{"compound": "In₂GaAl₃P₆", "space_group": "P31m, trigonal", "method": "DFT-r2SCAN", "average high-frequency dielectric constant": 8.277, "direction-averaged n(0)": 2.877}
{"compound": "CsRbAu₂Te₂Se₄", "space_group": "C2, monoclinic", "system": "uniaxial strain ∥ [100]: +1%, transverse dimensions constant", "method": "DFT-PBEsol", "remark": "doubtful", "average high-frequency dielectric constant": 10.17, "direction-averaged n(0)": 3.189}